beta-Si<sub>3</sub>N<sub>4</sub> (10-10) (clean surface), C atom (bonded to 3 H and C) of intact adsorbed acetic acid, adsorbate coverage of 0.76 per nm²
functional: r2SCAN ΔSCF on r2SCAN+rVV10 geometries
remark: its lab check passed, but had no case like this; at best metastable, as a reacted form is lower; a bond of the surface opens
E<sub>B</sub>(C 1s) (adsorbate-free surface E<sub>vac</sub> = 0, calibrated to one experimental line): 289.93 eV

bare W(110) surface, C atom (bonded to 2 H and C, and to 3 W of the surface) of intact adsorbed C2H4, adsorbate coverage of 0.88 per nm²
functional: PBEsol ΔSCF on r2SCAN+rVV10 geometries
remark: its lab check passed, but had no case like this
binding energy of the C 1s photoemission line (zero at the Fermi level, calibrated using one measured line): 284.71 eV

hydroxylated α-Al<sub>2</sub>O<sub>3</sub>(0001) surface with 15.3 bridging OH groups per nm², C atom (in a molecule with no bond to the surface; bonded to N and 3 C; one of 2 alike) of intact adsorbed W(NtBu)2(NMe2)2, adsorbate coverage of 0.73 per nm²
functional: HSE06 ΔSCF on r2SCAN+rVV10 geometries
remark: its lab check passed, but had no case like this
E<sub>B</sub>(C 1s) (adsorbate-free surface E<sub>vac</sub> = 0, calibrated to one experimental line): 290.44 eV

hydroxylated m-HfO<sub>2</sub>(-111) with 2.3 terminal OH, 2.3 bridging OH and 2.3 H<sub>2</sub>O per nm², C atom (in C5HF6O2; bonded to 3 F and C; one of 2 alike) of reacted hexafluoroacetylacetone (enol) (split into C5HF6O2 (on Hf) and H (on O)), adsorbate coverage of 0.76 per nm²
functional: HSE06 ΔSCF on r2SCAN+rVV10 geometries
remark: its lab check passed, but had no case like this; other products may be lower
E<sub>B</sub>(C 1s) (adsorbate-free surface E<sub>vac</sub> = 0, calibrated to one experimental line): 297.67 eV

bare Mo(110) surface, C atom (bonded to N and 3 C; one of 2 alike) of intact adsorbed Mo(NtBu)2(NMe2)2, adsorbate coverage of 0.65 per nm²
functional: r2SCAN ΔSCF on r2SCAN+rVV10 geometries
remark: its lab check passed, but had no case like this; at best metastable, as a reacted form is lower
binding energy of the C 1s photoemission line (zero at the Fermi level, calibrated using one measured line): 286.06 eV

clean (110) face of SnO<sub>2</sub> in the rutile structure, C atom (in C3H9Si; bonded to 3 H and Si; C-Si 1.88 Å) of reacted SiMe3Cl (split into C3H9Si (on O) and Cl (on Sn)), adsorbate coverage of 0.78 per nm²
functional: HSE06 ΔSCF on r2SCAN+rVV10 geometries
remark: its lab check passed, but had no case like this; other products may be lower
E<sub>B</sub>(C 1s) (adsorbate-free surface E<sub>vac</sub> = 0, calibrated to one experimental line): 290.22 eV

bare Ru(0001), C atom (bonded to 3 H and N; one of 4 alike) of intact adsorbed Mo(NtBu)2(NMe2)2, coverage 0.63 per nm²
functional: r2SCAN ΔSCF on r2SCAN+rVV10 geometries
remark: its lab check passed, but had no case like this; partly dissociated, with a bond stretched by over 18%
binding energy of the C 1s photoemission line (zero at the Fermi level, calibrated using one measured line): 285.18 eV

OH-terminated m-ZrO<sub>2</sub>(-111) (4.5 bridging OH nm⁻²), C atom (bonded to 3 H and C; one of 3 alike) of intact adsorbed (3-aminopropyl)triethoxysilane, adsorbate coverage of 0.75 per nm²
functional: PBEsol ΔSCF on r2SCAN+rVV10 geometries
remark: its lab check passed, but had no case like this; a bond of the surface opens
E<sub>B</sub>(C 1s) (adsorbate-free surface E<sub>vac</sub> = 0, calibrated to one experimental line): 289.94 eV

α-cristobalite SiO<sub>2</sub>(101) slab with a surface F density of 4.9 atoms/nm², C atom (bonded to 2 H, N and C; C-N 1.46 Å, C-C 1.53 Å; one of 3 alike) of intact adsorbed Hf(NEtMe)4, adsorbate coverage of 0.61 per nm²
functional: r2SCAN ΔSCF on r2SCAN+rVV10 geometries
remark: its lab check passed, but had no case like this
E<sub>B</sub>(C 1s) (adsorbate-free surface E<sub>vac</sub> = 0, calibrated to one experimental line): 291.33 eV

bare Ir(111) surface, C atom (bonded to 3 H and C; one of 9 alike) of intact adsorbed Ta(NtBu)(NEt2)3, adsorbate coverage of 0.63 per nm²
functional: RPBE ΔSCF on r2SCAN+rVV10 geometries
remark: its lab check passed, but had no case like this; a charge-transfer final state, so the main line may lie higher
binding energy of the C 1s photoemission line (zero at the Fermi level, calibrated using one measured line): 284.79 eV

bare hexagonal La2O3(0001), C atom (bonded to H and 2 C, and to La of the surface) of intact adsorbed hexafluoroacetylacetone (enol), coverage 0.83 per nm²
functional: PBEsol ΔSCF on r2SCAN+rVV10 geometries
remark: its lab check passed, but had no case like this; a little less sure, as it converged slowly
E<sub>B</sub>(C 1s) (adsorbate-free surface E<sub>vac</sub> = 0, calibrated to one experimental line): 289.00 eV

adsorbate-free Si(100) with buckled Si-Si dimers in a p(2×2) arrangement, C atom (in C8H21N2Si; bonded to 3 H and C; one of 6 alike) of reacted SiH2(NHtBu)2 (split into C8H21N2Si (on Si) and H (on Si)), adsorbate coverage of 0.42 per nm²
functional: PBEsol ΔSCF on r2SCAN+rVV10 geometries
remark: its lab check passed, but had no case like this; other products may be lower
E<sub>B</sub>(C 1s) (adsorbate-free surface E<sub>vac</sub> = 0, calibrated to one experimental line): 289.88 eV

hydroxylated wurtzite ZnO(0001) (5.6 bridging OH/nm²), C atom (in CH3O; bonded to 3 H and O) of the adsorbed product of the step OH* + MeOH → OMe* + H2O, adsorbate coverage of 0.92 per nm²
functional: HSE06 ΔSCF on r2SCAN+rVV10 geometries
remark: the slab has an unscreened polarization field; the slab's own field lowers the top's lines by roughly 0.2 eV against the substrate's; the product may have lower forms
E<sub>B</sub>(C 1s) (adsorbate-free surface E<sub>vac</sub> = 0, calibrated to one experimental line): 289.90 eV

bare Ta(110) surface, C atom (in C8H13Pt; bonded to 3 H and Pt, and to 2 Ta of the surface) of reacted Pt(MeCp)Me3 (split into C8H13Pt (on Ta) and CH3 (on Ta)), adsorbate coverage of 0.81 per nm²
functional: PBEsol ΔSCF on r2SCAN+rVV10 geometries
remark: its lab check passed, but had no case like this; other products may be lower
binding energy of the C 1s photoemission line (zero at the Fermi level, calibrated using one measured line): 284.14 eV

adsorbate-free Ge(100) with buckled Ge-Ge dimers in a p(2×2) arrangement, C atom (in C4H13N2Si; bonded to 3 H and N; one of 4 alike) of the adsorbed product of the step SiH(NMe2)3 → SiH(NMe2)2* + NMe2*, adsorbate coverage of 0.78 per nm²
functional: r2SCAN ΔSCF on r2SCAN+rVV10 geometries
remark: its lab check passed, but had no case like this; the product may have lower forms
E<sub>B</sub>(C 1s) (adsorbate-free surface E<sub>vac</sub> = 0, calibrated to one experimental line): 290.79 eV

bare Cu(111), C atom (bonded to 3 H and C) of intact adsorbed AlH3(NEtMe2), coverage 1.14 per nm²
functional: r2SCAN ΔSCF on r2SCAN+rVV10 geometries
remark: its lab check passed, but had no case like this; at best metastable, as a reacted form is lower; the hole is probably overscreened in this small cell; a charge-transfer final state, so the main line may lie higher
binding energy of the C 1s photoemission line (zero at the Fermi level, calibrated using one measured line): 286.05 eV

bare GaAs(110) surface, C atom (bonded to 3 H and N; one of 8 alike) of intact adsorbed Zr(NMe2)4, adsorbate coverage of 0.74 per nm²
functional: r2SCAN ΔSCF on r2SCAN+rVV10 geometries
remark: its lab check passed, but had no case like this
E<sub>B</sub>(C 1s) (adsorbate-free surface E<sub>vac</sub> = 0, calibrated to one experimental line): 291.08 eV

bare θ-TaN(0001), ending in Ta, C atom (in C4H12NSi; bonded to 3 H and Si) of reacted SiMe2(NMe2)2 (split into C4H12NSi (on Ta) and C2H6N (on Ta)), coverage 1.12 per nm²
functional: PBEsol ΔSCF on r2SCAN+rVV10 geometries
remark: its lab check passed, but had no case like this; the surface is metastable, as it has a lower form; other products may be lower; the hole is probably overscreened in this small cell
binding energy of the C 1s photoemission line (zero at the Fermi level, calibrated using one measured line): 284.48 eV

bare Cu2O(111), C atom (in C5HF6O2; bonded to H and 2 C) of reacted hexafluoroacetylacetone (enol) (split into C5HF6O2 (on Cu) and H (on O)), coverage 0.81 per nm²
functional: HSE06 ΔSCF on r2SCAN+rVV10 geometries
remark: its lab check passed, but had no case like this; another termination may be more stable; the surface is metastable, as it has a lower form; includes a rearrangement of the slab; other products may be lower; less sure, as electrons probably drifted into a level that the hole pulls down
E<sub>B</sub>(C 1s) (adsorbate-free surface E<sub>vac</sub> = 0, calibrated to one experimental line): 289.97 eV

hydroxylated anatase TiO2(001), with 4.7 terminal OH per nm², C atom (bonded to 3 H and C) of intact adsorbed BuNH2, coverage 0.78 per nm²
functional: r2SCAN ΔSCF on r2SCAN+rVV10 geometries
remark: the real surface's full reconstruction is left out; at best metastable, as a reacted form is lower
E<sub>B</sub>(C 1s) (adsorbate-free surface E<sub>vac</sub> = 0, calibrated to one experimental line): 290.24 eV

AlN(0001) with 75% F coverage relative to the top-layer Al sites, C atom (bonded to 3 H and N; C-N 1.51 Å) of intact adsorbed SiMe3(NMe2), adsorbate coverage of 1.00 per nm²
functional: r2SCAN ΔSCF on r2SCAN+rVV10 geometries
remark: its lab check passed, but had no case like this; the slab has an unscreened polarization field; the slab's own field lowers the top's lines by roughly 0.55 eV against the substrate's; a bond of the surface opens
E<sub>B</sub>(C 1s) (adsorbate-free surface E<sub>vac</sub> = 0, calibrated to one experimental line): 291.57 eV

bare Co(0001) surface, C atom (in CO; bonded to O, and to Co of the surface) of the adsorbed product of the step CCTBA → CO* + C11H10Co2O5* (CCTBA dissociates at its Co-C bond), adsorbate coverage of 1.19 per nm²
functional: RPBE ΔSCF on r2SCAN+rVV10 geometries
remark: its lab check passed, but had no case like this; the product may have lower forms
binding energy of the C 1s photoemission line (zero at the Fermi level, calibrated using one measured line): 285.55 eV

amorphous Ta<sub>2</sub>O<sub>5</sub> with 4.7 OH groups/nm², C atom (bonded to 2 H, O and C) of intact adsorbed EtOH, adsorbate coverage of 0.79 per nm²
functional: r2SCAN ΔSCF on r2SCAN+rVV10 geometries
remark: its lab check passed, but had no case like this; one small patch, and a learned potential made the glass; the surface is metastable, as it has a lower form
E<sub>B</sub>(C 1s) (adsorbate-free surface E<sub>vac</sub> = 0, calibrated to one experimental line): 291.37 eV

pristine NiSi(010) in the Pnma setting with b as the smallest lattice parameter, C atom (bonded to 2 H, N and C; one of 2 alike) of intact adsorbed SiH3(NEt2), adsorbate coverage of 0.89 per nm²
functional: r2SCAN ΔSCF on r2SCAN+rVV10 geometries
remark: its lab check passed, but had no case like this; the thin slab distorts; the surface is metastable, as it has a lower form
binding energy of the C 1s photoemission line (zero at the Fermi level, calibrated using one measured line): 285.96 eV